{"formula": "orthorhombic Pca2_1 ZrO2 with Gd and Ti on 6.25% and 3.12% of the cation sites and compensating V_O on 1.56% of the O sites", "case": "relaxed lattice parameters and positions (zero stress), one Zr29Gd2TiO63 SQS, no configurational averaging", "xc": "HSE06 hybrid DFT", "remark": "not checked against measurements", "mean optical dielectric constant": 4.63}
{"formula": "P21/c-phase HfO2 with 12.5% of cation sites Y, 6.25% of cation sites Si and 3.12% of O sites vacant to compensate charge", "case": "relaxed lattice parameters and positions (zero stress), one Hf26Y4Si2O62 SQS, no configurational averaging", "xc": "DFT (PBEsol)", "remark": "not checked against measurements", "mean optical dielectric constant": 4.68}
{"formula": "t-phase ZrO2 (P42/nmc) with 12.5% Ga (cation-site basis) and 3.12% compensating O vacancies (O-site basis)", "case": "epitaxially strained to the (001) plane of the polar phase at 0% biaxial strain, in its own lowest-energy orientation, single Zr28Ga4O62 SQS", "xc": "r2SCAN meta-GGA", "remark": "not checked against measurements; the tetragonal cell is distorted, and is tetragonal only on average", "mean optical dielectric constant": 4.87}
{"formula": "Pca2₁ Hf0.5Zr0.5O2 with 6.25% V on cation sites and 3.12% N on anion sites", "case": "relaxed lattice parameters and positions (zero stress), one Hf15Zr15V2O62N2 SQS, no configurational averaging", "xc": "HSE06 hybrid DFT", "remark": "not checked against measurements", "mean optical dielectric constant": 4.68}
{"formula": "Pca2₁ Hf0.5Zr0.5O2 with 6.25% La on cation sites and 3.12% F on anion sites", "case": "relaxed lattice parameters and positions (zero stress), one Hf15Zr15La2O62F2 SQS, no configurational averaging", "xc": "r2SCAN meta-GGA", "remark": "not checked against measurements", "mean optical dielectric constant": 4.78}
{"formula": "HfO2:Y,Nb (12.5 and 12.5 cat%, respectively) in the monoclinic P21/c phase", "case": "relaxed lattice parameters and positions (zero stress), one Hf24Y4Nb4O64 SQS, no configurational averaging", "xc": "r2SCAN meta-GGA", "remark": "not checked against measurements", "mean optical dielectric constant": 4.70}
{"formula": "tetragonal (P42/nmc) HfO2 with N on 3.12% of the anion sites and compensating vacancies on 1.56% of the O sites", "case": "clamped to the polar phase's (111) plane at +2% biaxial strain, in its own lowest orientation, Hf32O61N2 cell", "xc": "r2SCAN meta-GGA", "remark": "not checked against measurements; the tetragonal cell is distorted, and is tetragonal only on average", "mean optical dielectric constant": 4.78}
{"formula": "ZrO2:In,Ta (6.25 and 6.25 cat%, respectively) in the monoclinic P21/c phase", "case": "relaxed lattice parameters and positions (zero stress), one Zr28In2Ta2O64 SQS, no configurational averaging", "xc": "r2SCAN meta-GGA", "remark": "not checked against measurements", "mean optical dielectric constant": 4.87}
{"formula": "polar orthorhombic ZrO2 (space group 29) with cation-site Mg at 6.25% and compensating O vacancies on 3.12% of the O sublattice", "case": "(001) growth plane, +2% biaxial strain, disorder represented by a single quasi-random Zr30Mg2O62 supercell", "xc": "r2SCAN+rVV10", "remark": "not checked against measurements", "mean optical dielectric constant": 4.87}
{"formula": "tetragonal (P42/nmc) Hf0.75Zr0.25O2 with Sr on 6.25% of the cation sites and compensating vacancies on 3.12% of the O sites", "case": "stress-free, one quasi-random Hf23Zr7Sr2O62 cell", "xc": "HSE06 hybrid DFT", "remark": "not checked against measurements; the tetragonal cell is distorted, and is tetragonal only on average", "mean optical dielectric constant": 4.39}
{"formula": "polar orthorhombic Hf0.5Zr0.5O2 (space group 29) with cation-site Bi at 12.5% and compensating O vacancies on 3.12% of the O sublattice", "case": "relaxed lattice parameters and positions (zero stress), one Hf14Zr14Bi4O62 SQS, no configurational averaging", "xc": "DFT (PBEsol)", "remark": "not checked against measurements", "mean optical dielectric constant": 5.53}
{"formula": "monoclinic (P21/c) Hf0.5Zr0.5O2 with Cd on 6.25% of the cation sites and compensating vacancies on 3.12% of the O sites", "case": "stress-free, one quasi-random Hf15Zr15Cd2O62 cell", "xc": "r2SCAN+rVV10", "remark": "not checked against measurements", "mean optical dielectric constant": 4.67}
{"formula": "tetragonal (P42/nmc) HfO2 with Gd on 6.25% of the cation sites and compensating vacancies on 1.56% of the O sites", "case": "clamped to the polar phase's (111) plane at -3% biaxial strain, in its own lowest orientation, one quasi-random Hf30Gd2O63 cell", "xc": "r2SCAN meta-GGA", "remark": "not checked against measurements; the tetragonal cell is distorted, and is tetragonal only on average", "mean optical dielectric constant": 4.53}
{"formula": "Bi-doped monoclinic ZrO2 (P21/c) with Bi on 6.25% of cation sites and charge-compensating vacancies on 1.56% of O sites", "case": "relaxed lattice parameters and positions (zero stress), one Zr30Bi2O63 SQS, no configurational averaging", "xc": "r2SCAN meta-GGA", "remark": "not checked against measurements", "mean optical dielectric constant": 4.95}
{"formula": "orthorhombic Pca2_1 ZrO2 with Gd and Si on 6.25% and 3.12% of the cation sites and compensating V_O on 1.56% of the O sites", "case": "relaxed lattice parameters and positions (zero stress), one Zr29Gd2SiO63 SQS, no configurational averaging", "xc": "DFT (PBEsol)", "remark": "not checked against measurements", "mean optical dielectric constant": 5.37}
{"formula": "tetragonal (P42/nmc) Hf0.5Zr0.5O2 with Lu on 6.25% of the cation sites and compensating vacancies on 1.56% of the O sites", "case": "stress-free, one quasi-random Hf15Zr15Lu2O63 cell", "xc": "DFT-LDA", "remark": "not checked against measurements", "mean optical dielectric constant": 5.35}